Crystal & Symmetry & Functional & Remark & Direct absorption edge (α = 1 μm⁻¹) [eV] & Calculated onset–gap separation (E$_{onset}$ − E$_{gap}$) [eV] & Direct absorption edge (α = 10 μm⁻¹) [eV] & 589 nm absorption coefficient due to k-conserving transitions [per μm] & Theoretical maximum power conversion efficiency of a 0.5 μm thick solar cell from direct absorption [%] \\
\hline
NiC$_{6}$N$_{2}$H$_{4}$Br$_{2}$ & No. 26 & r2SCAN+rVV10 shifted to the HSE06 gap & - & 3.19 & 0.43 & 3.74 & 0.00 & 2.2 \\
MnCr(PO$_{4}$)$_{2}$ & No. 11 & r2SCAN+U shifted to the HSE06 gap & - & 3.00 & 0.01 & 3.30 & 0.00 & 4.5 \\
PbYInCl$_{6}$ & No. 163 & r2SCAN+rVV10 shifted to the HSE06 gap & - & 4.34 & 0.03 & 4.53 & 0.00 & 0.0 \\
NdBi3O4Br4 & Amm2 & r2SCAN+rVV10 shifted to the HSE06 gap & 4f levels left out & 3.74 & 0.50 & 4.65 & 0.00 & 0.8 \\
CsPbSbBr$_{6}$ & No. 149 & r2SCAN+rVV10 shifted to the HSE06 gap & - & 3.56 & 0.05 & 3.67 & 0.00 & 1.1 \\
Eu$_{2}$Si$_{2}$O$_{7}$ & No. 62 & r2SCAN shifted to the HSE06 gap & - & 3.42 & 0.05 & 3.70 & 0.00 & 1.6 \\
Sr2ScPuO6 & P21/c & r2SCAN shifted to the HSE06 gap & - & 2.94 & 0.09 & 4.86 & 0.00 & 3.2 \\
Mg5CdS6 & C2/m & r2SCAN shifted to the HSE06 gap & - & 4.18 & 1.12 & 5.00 & 0.00 & 0.1 \\
C$_{12}$H$_{28}$B$_{10}$Si$_{2}$ & No. 12 & r2SCAN+rVV10 shifted to the HSE06 gap & - & 5.44 & 0.02 & 5.47 & 0.00 & 0.0 \\
FeZrBr$_{6}$ & No. 15 & r2SCAN+U+rVV10 shifted to the HSE06 gap & - & 3.12 & 0.05 & 3.50 & 0.00 & 3.1 \\
švenekite (CaH$_{4}$As$_{2}$O$_{8}$) & - & r2SCAN shifted to the HSE06 gap & - & 6.25 & 0.16 & 7.03 & 0.00 & 0.0 \\
Li$_{2}$HgI$_{4}$ & No. 121 & r2SCAN+rVV10 shifted to the HSE06 gap & - & 3.06 & 0.03 & 3.46 & 0.00 & 3.9 \\